Simulation summary

## PtNi3Si4 in Pmc21, -1.5% biaxial strain in the (001) plane
PET-MAD-S 1.6 (machine-learned potential) results
mean atomic volume: 12.6 Å³/atom